Ba3NF3 (P21/m), Se substituting for N, 1 in 4; optB88-vdW (remark: doubtful: the moment doesn't fit the electron count, so bands are partly filled on this k-mesh); net spin magnetic moment per cell: 0.704 μB; highest spin moment of any atom: 0.143 μB
α-SnS (Pnma), point defect Mo_Sn, 1 of 16 replaced; r2SCAN+rVV10 (remark: doubtful: the moment doesn't fit the electron count, so bands are partly filled on this k-mesh); net spin magnetic moment per cell: 3.667 μB; highest spin moment of any atom: 2.399 μB
pyrochlore Zr₂Gd₂O₇, point defect Cl_O (next to 4 Gd), 1 of 28 replaced; r2SCAN; net spin magnetic moment per cell: 55 μB; highest spin moment of any atom: 6.913 μB
hexagonal GaTe (P63/mmc), Co substituting for Ga, 1 in 16; LDA; net spin magnetic moment per cell: 1.997 μB; highest spin moment of any atom: 1.565 μB